Simulation summary

With r2SCAN+rVV10, we obtain for the reaction Si-H + HCl → Si-Cl + H2 of one molecule with one Si-H bond in hydrogenated a-Si containing 10 atomic percent hydrogen (represented by H12Si108) (at one 1.49 Å bond picked for a low transition state, with the attacked Si bonded to H at 1.49, Si at 2.40, Si at 2.44 and Si at 2.47 Å, and the leaving H to 1 Si) (remark: a learned potential made the glass; other bonds change too; some cells of the glass have a lower form; the highest of 2 saddles; a higher saddle may lie on the way) a zero-point energy (ZPE) contribution to the transition state energy, referenced to the isolated molecule and the empty glass of 0.01 eV.

With r2SCAN+rVV10, we obtain for the reaction Ge-Se + NH3 → Ge-NH2 + H-Se of one molecule with one Ge-Se bond in amorphous phase of GeSe (at one 2.51 Å bond picked for a low product, with the attacked Ge bonded to 3 Se, and the leaving Se to 2 Ge at an angle of 101° to the bond) (remark: a learned potential made the glass; the attacked bond doesn't fully break) a zero-point energy (ZPE) contribution to the transition state energy, referenced to the isolated molecule and the empty glass of -0.07 eV.